- CoIr3Ge2 (P-6m2): PET-OMat-S (machine-learned potential) elastic constant C11 295.5 GPa, elastic constant C12 295.6 GPa, elastic constant C13 149.5 GPa, elastic constant C33 343.9 GPa, elastic constant C44 49.32 GPa
- LaPtPdIn2 (P4/nmm): PET-OMat-S (machine-learned potential) elastic constant C11 86.64 GPa, elastic constant C12 86.62 GPa, elastic constant C13 80.34 GPa, elastic constant C33 100.1 GPa, elastic constant C44 16.01 GPa
- PrAg3Sb2 (P-3m1): SevenNet-0 (machine-learned potential) elastic constant C11 100.2 GPa, elastic constant C12 58.50 GPa, elastic constant C13 50.33 GPa, elastic constant C33 79.88 GPa, elastic constant C44 9.62 GPa
- Au2PdAg (Fm-3m): PET-OMat-S (machine-learned potential) elastic constant C11 119.8 GPa, elastic constant C12 129.3 GPa, elastic constant C44 68.65 GPa
- Cu2TiF6 (P-31m): PET-MAD-S 1.6+D3(BJ) (machine-learned potential) (remark: doubtful: the cell is unstable against strain in DFT) elastic constant C11 95.14 GPa, elastic constant C12 91.38 GPa, elastic constant C13 90.65 GPa, elastic constant C33 129.3 GPa, elastic constant C44 -26.34 GPa
- Y2Pd4In3 (P-3m1): SevenNet-l3i5 (machine-learned potential) elastic constant C11 137.8 GPa, elastic constant C12 94.23 GPa, elastic constant C13 72.09 GPa, elastic constant C33 119.6 GPa, elastic constant C44 -204.6 GPa
- Na3AuS2 (R32): SG4 (remark: doubtful: the cell is unstable against strain in DFT) elastic constant C11 29.13 GPa, elastic constant C12 23.05 GPa, elastic constant C13 16.53 GPa, elastic constant C33 32.89 GPa, elastic constant C44 -4.52 GPa
- LaPb (Pm-3m): GGA-PBEsol (remark: doubtful: the cell is unstable against strain in DFT) elastic constant C11 0.86 GPa, elastic constant C12 78.24 GPa, elastic constant C44 -6.35 GPa
- Mn4FePtNi4 (P4/m): GGA-PBEsol elastic constant C11 270.4 GPa, elastic constant C12 110.2 GPa, elastic constant C13 143.5 GPa, elastic constant C33 235.0 GPa, elastic constant C44 101.2 GPa, Poisson's ratio (Hill average) 0.342
- Co3Pt2Ni3 (R-3m): MACE-MPA-0 (machine-learned potential) elastic constant C11 312.5 GPa, elastic constant C12 179.7 GPa, elastic constant C13 129.5 GPa, elastic constant C33 340.5 GPa, elastic constant C44 10.69 GPa
- NiRhTe (F-43m): SevenNet-l3i5 (machine-learned potential) elastic constant C11 109.5 GPa, elastic constant C12 127.9 GPa, elastic constant C44 -62.64 GPa
- W (Fm-3m): GGA-PBEsol (remark: doubtful: the cell is unstable against strain in DFT) elastic constant C11 89.00 GPa, elastic constant C12 408.4 GPa, elastic constant C44 -127.3 GPa
- ZrNbGa4 (P6/mmm): PET-OMat-S (machine-learned potential) (remark: doubtful: the cell is unstable against strain in DFT) elastic constant C11 106.3 GPa, elastic constant C12 124.3 GPa, elastic constant C13 92.75 GPa, elastic constant C33 150.9 GPa, elastic constant C44 60.25 GPa
- Nb2CoCuAl4 (R-3m): SevenNet-0 (machine-learned potential) elastic constant C11 116.5 GPa, elastic constant C12 234.2 GPa, elastic constant C13 87.04 GPa, elastic constant C33 337.9 GPa, elastic constant C44 12.38 GPa
- Ga4NAs2Sb (R3m): MACE-MPA-0 (machine-learned potential) elastic constant C11 55.86 GPa, elastic constant C12 76.05 GPa, elastic constant C13 43.29 GPa, elastic constant C33 129.5 GPa, elastic constant C44 22.39 GPa
- ordered Sr0.25Ca0.75Ag (P3m1), fixed SrCa3Cu4 cell: PET-OMat-S (machine-learned potential) elastic constant C11 49.01 GPa, elastic constant C12 44.92 GPa, elastic constant C13 46.79 GPa, elastic constant C33 38.85 GPa, elastic constant C44 16.83 GPa
- V2PdLi (P4/mmm): PET-OMat-S (machine-learned potential) (remark: doubtful: the cell is unstable against strain in DFT) elastic constant C11 112.7 GPa, elastic constant C12 169.5 GPa, elastic constant C13 96.16 GPa, elastic constant C33 178.3 GPa, elastic constant C44 60.05 GPa
- NaCdPbSb (F-43m): MACE-MPA-0 (machine-learned potential) elastic constant C11 28.76 GPa, elastic constant C12 30.69 GPa, elastic constant C44 11.36 GPa
- NbNi2Fe (P4/mmm): r²SCAN (remark: doubtful: the cell is unstable against strain in DFT) elastic constant C11 181.8 GPa, elastic constant C12 248.2 GPa, elastic constant C13 147.2 GPa, elastic constant C33 285.9 GPa, elastic constant C44 49.74 GPa
- Y3Zn2In3 (P-62m): SevenNet-l3i5 (machine-learned potential) elastic constant C11 78.67 GPa, elastic constant C12 40.71 GPa, elastic constant C13 55.96 GPa, elastic constant C33 48.80 GPa, elastic constant C44 26.83 GPa
- LaAu2Cd2 (I4/mmm): MACE-MPA-0 (machine-learned potential) elastic constant C11 68.93 GPa, elastic constant C12 68.73 GPa, elastic constant C13 49.69 GPa, elastic constant C33 106.0 GPa, elastic constant C44 22.64 GPa
- YTi2As3 (I4/mmm): SevenNet-l3i5 (machine-learned potential) elastic constant C11 129.0 GPa, elastic constant C12 78.03 GPa, elastic constant C13 34.26 GPa, elastic constant C33 223.8 GPa, elastic constant C44 -29.65 GPa
- Mg2CdBN3 (P63/mmc), fixed Mg2ZnBN3 cell: GGA-PBEsol elastic constant C11 226.6 GPa, elastic constant C12 255.6 GPa, elastic constant C13 82.63 GPa, elastic constant C33 285.5 GPa, elastic constant C44 2.02 GPa
- InGa2BN4 (R3m): GGA-PBEsol (remark: doubtful: the cell is unstable against strain in DFT) elastic constant C11 -66.69 GPa, elastic constant C12 476.4 GPa, elastic constant C13 103.2 GPa, elastic constant C33 466.4 GPa, elastic constant C44 53.06 GPa